Calculated properties

Within DFT-PBEsol, SnB2Te4 (I422, #97) is found to have a density ρ of 6.036 g cm⁻³, a mean nearest-neighbour (NN) spacing of 2.425 Å, an a-axis length of 7.726 Å, a cell length c of 5.999 Å and an avg. NN distance at the Sn site (8 neighbors) of 3.276 Å.